First-principles data

crystal  space group  system  theory  calculated band gap E_g [eV]
orthorhombic HfZrO₄  No. 65  biaxially strained by +1% in the (001) plane  PBE  3.51